Simulation summary

| Compound | Space group | Theory | Remark | E_mix (ref. ZrRuSi and ZrRuV, both P6̄2m) [meV/atom] |
|---|---|---|---|---|
| Zr3Ru3V2Si | P-6 | DFT (r2SCAN) | doubtful: the cell and its end members may not have kept one structure | 27.93 |
| Zr3Ru3VSi2 | P-62m | vdW-DF-C09 | doubtful: it includes the strain energy of another functional's geometry | -39.13 |